AgIr$_{2}$F$_{11}$ in I4/mcm, No. 140
functional: r2SCAN
hole mass (in the ab plane): 25 m_e

AgBeCl$_{3}$ in P2$_{1}$/c, No. 14
functional: r2SCAN+rVV10
mean Bader basin volume (Ag): 21.4 Å³
mean Bader basin volume (Be): 1.8 Å³
mean Bader basin volume (Cl): 29.2 Å³

Sr$_{2}$PdGe in Amm2, No. 38
functional: r2SCAN
nearest neighbours (Pd–Ge): 2.51 Å
nearest neighbours (Sr–Ge): 3.14 Å
nearest neighbours (Sr–Pd): 3.15 Å

LaY$_{3}$V$_{4}$O$_{16}$ in C222, No. 21
functional: r2SCAN
electron mass (along a): 1.1 m_e
electron mass (along b): 1.4 m_e
electron mass (along c): 1.4 m_e

SrCu3As2 in C2/m
functional: r2SCAN
field gradient Vzz (Sr): -1.03 ×10²¹ V/m²
field gradient's asymmetry (Sr): 0.20
quadrupole coupling size (Sr): 7.57 MHz
highest NQR line (Sr): 1.26 MHz

Sr$_{3}$PtI$_{3}$ in P2$_{1}$/m, No. 11
functional: r2SCAN+rVV10
nearest neighbours (Sr–Pt): 3.00 Å
nearest neighbours (Sr–I): 3.25 Å

BaNiSn in Pnma, No. 62
functional: r2SCAN
mean Bader basin volume (Ba): 29.7 Å³
mean Bader basin volume (Ni): 19.6 Å³
mean Bader basin volume (Sn): 35.8 Å³

Ti$_{4}$Ni$_{3}$Pd$_{2}$ in C2/m, No. 12
functional: r2SCAN
volume: 13.9 Å³ per atom

HfTi$_{3}$In$_{2}$C$_{2}$ in P3m1, No. 156
functional: r2SCAN
band centre from the Fermi level (filled shells, In 5p): -2.73 eV
electrons per atom (filled shells, C 2p): 3.4
band centre from the Fermi level (filled shells, C 2p): -3.50 eV

MgIn$_{5}$Sn in P4/mmm, No. 123
functional: r2SCAN
states at the Fermi level: 0.41 per eV per atom

ZrZnIn$_{2}$ in P4/mmm, No. 123
functional: r2SCAN
nearest neighbours (Zn–In): 3.04 Å
nearest neighbours (Zr–In): 3.04 Å

Ni$_{12}$SnB$_{5}$ in Immm, No. 71
functional: r2SCAN
states at the Fermi level: 0.52 per eV per atom

Tl$_{2}$SrCaBr$_{6}$ in R3, No. 146
functional: r2SCAN+rVV10 shifted to the HSE06 gap
refractive index at 589 nm (across c): 1.94
refractive index at 589 nm (along c): 1.90

Y$_{4}$ScAl$_{2}$ in R-3m, No. 166
functional: r2SCAN
wavelength (dip in reflectance): 400 nm
reflectance (dip in reflectance): 40 %

C10H8Cl2N2S2Si in P-1
functional: r2SCAN+rVV10
mean electron effective mass: 4.00 electron masses

Mo$_{2}$SBr$_{2}$ in Cmcm, No. 63
functional: r2SCAN+rVV10
volume: 23.0 Å³ per atom

Ba2CdSi2O7 in P-421m
functional: r2SCAN
nearest neighbours (Si–O): 1.60 Å
nearest neighbours (Cd–O): 2.16 Å
nearest neighbours (Ba–O): 2.72 Å

RbCrUO$_{6}$(NO$_{3}$) in P2$_{1}$/c, No. 14
functional: r2SCAN
bulk over shear modulus: 2.45
longitudinal sound speed: 2.85 km/s
transverse sound speed: 1.46 km/s
mean sound speed: 1.64 km/s
Debye temperature: 189 K
minimum lattice thermal conductivity: 0.48 W/(m K)

Sr$_{8}$Rh$_{3}$TaO$_{16}$ in I-4, No. 82
functional: r2SCAN
magnetisation: 0.049 T
spin polarisation at Fermi level: -63 %

CaGa3Al in I4mm
functional: r2SCAN
formation energy: -0.37 eV per atom

CsCl-type TiFe
functional: r2SCAN
remark: metallic, and in good metals electrons carry most of the heat
electronic thermal conductivity by Wiedemann Franz at 300 K: 110 W/(m K)
bulk over shear modulus: 1.77
longitudinal sound speed: 7.31 km/s
transverse sound speed: 4.15 km/s
mean sound speed: 4.62 km/s
Debye temperature: 589 K
minimum lattice thermal conductivity: 1.6 W/(m K)
lab value: Debye temperature 529 K (CsCl type, Mossbauer lattice temperature from 78-295 K slope, bare Fe atom mass assumed, 57Fe Mossbauer recoil-free fraction)

Y$_{3}$Ir$_{8}$Cu in R3m, No. 160
functional: r2SCAN
mean interband ε2 from 800 to 2500 nm: 63

BaPt$_{2}$Ge in Pmmn, No. 59
functional: r2SCAN
electrons per atom (filled shells, Ge 4p): 3.1
band centre from the Fermi level (filled shells, Ge 4p): -3.93 eV

Rb$_{2}$AgCrS$_{4}$ in Fddd, No. 70
functional: r2SCAN+rVV10
mean spins with what they induce (Cr): 1 μB

Ni$_{2}$CuGa in P4/mmm, No. 123
functional: r2SCAN
nearest neighbours (Ni–Cu): 2.49 Å
nearest neighbours (Ni–Ga): 2.49 Å

CuNiF$_{6}$ in R-3, No. 148
functional: r2SCAN+U
electrons per atom (filled shells, Cu 3d): 8.7
band centre from the valence band top (filled shells, Cu 3d): -3.01 eV
electrons per atom (filled shells, Ni 3d): 7.6
band centre from the valence band top (filled shells, Ni 3d): -4.22 eV
electrons per atom (filled shells, F 2p): 5.6
band centre from the valence band top (filled shells, F 2p): -1.93 eV

CaInSn$_{2}$ in P4/mmm, No. 123
functional: r2SCAN
absorption of a small sphere in water (400 to 700 nm): 11 μm²/μm³
absorption of a small sphere in water (700 to 1350 nm): 2.3 μm²/μm³

Ba6Y2W3O18 in R-3m
functional: r2SCAN
field gradient Vzz (Y): 0.98 ×10²¹ V/m²
field gradient's asymmetry (Y): 0.00

NdMn3V4O12 in R-3
functional: r2SCAN+U shifted to the HSE06 gap
refractive index at 589 nm (across c): 2.63
refractive index at 589 nm (along c): 3.58

BaRhAsO$_{6}$ in P312, No. 149
functional: r2SCAN
mean Bader charge (Ba): 1.71 e
mean Bader charge (Rh): 1.83 e
mean Bader charge (As): 2.82 e
mean Bader charge (O): -1.06 e

Ag$_{3}$ZnSn in P2$_{1}$/m, No. 11
functional: r2SCAN
volume: 18.7 Å³ per atom

Rb4US5 in I4/m
functional: HSE06
computed least direct gap: 2.15 eV
computed band gap with spin-orbit coupling: 1.63 eV
computed least direct gap with spin-orbit coupling: 1.76 eV